Calculated properties

Within SevenNet-l3i5 (machine-learned potential), CuInO3 (R3m) (-2.4% uniaxial strain along [0001]) is found to have a V/N of 12 Å³ per atom.